DFT results

Task: estimate the hybrid DFT (HSE06) result for NiMnF₆ [R3̄].
Answer: formation energy -2.46 eV/atom

Q: What does DFT (r2SCAN) give for Pt₅Cu₄ [I4/mmm]?
A: The bulk modulus is 219 GPa.

Task: estimate the r2SCAN+U result for Ba3FeO5 [Pnma].
Answer: formation energy -2.50 eV/atom

Q: What does DFT (r2SCAN) give for Cu₂Al₂SeS₃ [C2]?
A: The shear modulus is 36 GPa and the Young's modulus is 95 GPa.